Simulation summary

Formula & System & Method & Remark & Shortest O–Hf bond [angstrom] & Longest O–Hf bond length [angstrom] & H···A hydrogen-bond length (accepted from O) [angstrom] \\
\hline
hydroxyl-covered monoclinic HfO$_2$(001) with a bridging OH density of 7.6 × 10¹⁴ cm⁻² & surface O atom (bonded to 2 Hf; accepting an H bond from O; 0.9 Å below the adsorbate-free surface's top heavy atom) beside the adsorbed product of the step O-H* + O-HfCl3* → (O)2HfCl2* + HCl (earlier: HfCl4 binds at O-H and loses Cl as HCl), at a coverage of 0.95/nm² & r2SCAN+rVV10 & the product may have lower forms & 1.95 & 2.04 & 1.67 \\